{"formula": "zinc-blende InP", "sg": "F-43m", "case": "Er on In's site, neutral, 1e20 defects/cm³", "xc": "PBEsol (partly with r2SCAN force constants) + T-matrix and Boltzmann transport", "remark": "the same calculation in r2SCAN missed its lab check", "mean defect-induced phonon scattering rate at 0.5 THz [ns⁻¹]": 0.16, "mean defect-induced phonon scattering rate at 1 THz [ns⁻¹]": 5.5, "mean defect-induced phonon scattering rate at 1.5 THz [ns⁻¹]": 89, "mean defect-induced phonon scattering rate at 2 THz [ns⁻¹]": 38, "mean defect-induced phonon scattering rate at 3 THz [ns⁻¹]": 2.4}